Simulation summary

Within SevenNet-l3i5 (machine-learned potential), LaFe2PN [Cmcm] is found to have a shear modulus (Hill average) of 61.10 GPa, a Young's modulus (Hill average) of 158.5 GPa, a Poisson's ratio (Hill average) of 0.297, a longitudinal speed of sound in a polycrystal of 5.453 km/s, a transverse speed of sound in a polycrystal of 2.928 km/s and an elastic Debye temperature of 406.1 K.
monoclinic Sc3Y2SiTe5 [C2/m] was studied in MACE-MPA-0 (machine-learned potential), where its shear modulus (Hill average) equals 32.74 GPa, its Young's modulus (Hill average) equals 80.09 GPa, its highest zone-centre vibration of the computed cell equals 293.0 cm⁻¹, its energy of mixing from Sc5SiTe5 and Y5SiTe5 in the C2/m structure equals 18.48 meV/atom, its Poisson's ratio (Hill average) equals 0.223 and its longitudinal speed of sound in a polycrystal equals 4.243 km/s.